{"formula": "HCOOH on CH₃-passivated amorphous SiO₂ with 4.1 Si-bound CH₃ groups per square nanometre", "case": "coverage 0.69 per nm², intact", "xc": "r²SCAN+rVV10", "remark": "not checked against measurements; one small patch, and a learned potential made the glass; at best metastable, as a reacted form is lower in r2SCAN+rVV10", "E_slab+ads − E_slab − E_ads,free [eV]": -0.55}